## Bi4 Ge1 Se8 Sn1 [#8], isolated sheet, 2-layer slab
MACE-MPA-0+D3(BJ) (machine-learned potential) results
energy of cleavage: 0.4 J m⁻²

## Ga1 S1 [#186], isolated sheet, 2-layer slab
r2SCAN+D3(BJ) results
energy of cleavage: 0.3 J m⁻²

## S1 Se1 Sn1 [#164], isolated sheet, 2-layer slab
DFT-LDA results
energy of cleavage: 0.2 J m⁻²

## ordered MoS1.5Se0.5 [#12], isolated sheet, thickness 1 layer
DFT-LDA results
energy of cleavage: 0.3 J m⁻²

## ordered Hf0.5Zr0.5S2 [#12], isolated sheet, 2-layer slab
PBE+D3(BJ) results
energy of cleavage: 0.4 J m⁻²

## B1 N1 [#187], isolated sheet, 2-layer slab
vdW-DF-cx results
energy of cleavage: 0.4 J m⁻²

## ZrTe5 [Cmcm], sheet, 1 layer
PET-MAD-S 1.6+D3(BJ) (machine-learned potential) results
energy of cleavage: 0.3 J m⁻²

## Sc2Ge2S5 [P-3m1], sheet, 1 layer
vdW-DF-cx results
energy of cleavage: 0.4 J m⁻²

## orthorhombic GeS, isolated sheet, 3-layer slab
rev-vdW-DF2 results
energy of cleavage: 0.5 J m⁻²

## I4 Pb1 Sn1 [#10], isolated sheet, 2-layer slab
PBE+D3(BJ) results
energy of cleavage: 0.2 J m⁻²

## As2Se3 [C2/m], sheet, 2 layers
PET-OMAD-S+D3(BJ) (machine-learned potential) results
energy of cleavage: 0.8 J m⁻²

## In1 S1 [#194], isolated sheet, 2-layer slab
PBE+D3(BJ) results
energy of cleavage: 0.3 J m⁻²

## Al1 Cl2 Fe1 O2 [#25], isolated sheet, thickness 1 layer
rev-vdW-DF2 results
remark: not the ground state; doubtful
energy of cleavage: 0.2 J m⁻²

## S1 Sb2 Te2 [#160], isolated sheet, 2-layer slab
PET-OMAD-S+D3(BJ) (machine-learned potential) results
energy of cleavage: 0.8 J m⁻²

## γ-InSe, isolated sheet, 2-layer slab
PBE+D4 results
energy of cleavage: 0.3 J m⁻²

## CdZnCl4 [P2/m], sheet, 2 layers
PBE+D3(BJ) results
energy of cleavage: 0.2 J m⁻²

## Pt1 S2 [#164], isolated sheet, 2-layer slab
optB88-vdW results
energy of cleavage: 0.5 J m⁻²

## Mg1 Sb1 Se3 [#148], isolated sheet, thickness 1 layer
PBE+D3(BJ) results
energy of cleavage: 0.4 J m⁻²

## Bi1 Sb7 Te12 [#160], isolated sheet, 2-layer slab
PBE+D3(BJ) results
energy of cleavage: 0.5 J m⁻²

## TaIrTe4 [Pmn21], sheet, 2 layers
r2SCAN+D3(BJ) results
energy of cleavage: 0.4 J m⁻²

## rhombohedral CrCl3 [R-3], sheet, 2 layers
rev-vdW-DF2 results
energy of cleavage: 0.2 J m⁻²

## AlOCl [Pmmn], sheet, 1 layer
PET-OMat-S+D3(BJ) (machine-learned potential) results
energy of cleavage: 0.2 J m⁻²

## Se4 Sn1 Ti1 [#12], isolated sheet, 2-layer slab
PBE+D3(BJ) results
remark: doubtful
energy of cleavage: 0.4 J m⁻²

## Bi1 Sb1 Se1 Te2 [#160], isolated sheet, thickness 1 layer
PET-OMat-S+D3(BJ) (machine-learned potential) results
energy of cleavage: 0.4 J m⁻²